Simulation summary

Compound, Symmetry, Method, Magnetic moment per atom [μB per atom]
BaAg2GeS4, I-42m, HSE06 hybrid DFT, 0.00
Ba₃HgAl₂O₅Te, P2₁3, r2SCAN meta-GGA, 0.00
Ca₄MgAl₁₀C₁₀, C2/m, r2SCANh, 0.00
Ag2FeSnS4, I-4, r2SCAN meta-GGA, 0.00